Calculated properties

- GaSmSrO4 (space group Pna21, #33): r2SCAN meta-GGA magnitude of the exchange splitting of the conduction band edge 0.00 eV, energy separation to the next conduction band at the CBM 0.25 eV, smallest energy separation to the next band among states near the valence band maximum 0.00 eV, m_h* along the lightest direction 0.83 m_e, energy separation between the VBM and the opposite-spin valence band edge 0.00 eV, splitting between the top two valence bands at the VBM 0.00 eV
- Cu2LuDyO4 (space group P-3m1, #164): r2SCAN meta-GGA magnitude of the exchange splitting of the conduction band edge 0.00 eV, energy separation to the next conduction band at the CBM 1.51 eV, smallest energy separation to the next band among states near the valence band maximum 0.00 eV, m_h* along the lightest direction 2.56 m_e, hole effective mass in the heaviest direction 16.99 m_e, energy separation between the VBM and the opposite-spin valence band edge 0.00 eV
- Pb2BaO3 (space group P-3, #147): r2SCAN meta-GGA magnitude of the exchange splitting of the conduction band edge 0.00 eV, energy separation to the next conduction band at the CBM 0.51 eV, smallest energy separation to the next band among states near the valence band maximum 0.77 eV, m_h* along the lightest direction 1.41 m_e, hole effective mass in the heaviest direction 3.41 m_e, energy separation between the VBM and the opposite-spin valence band edge 0.00 eV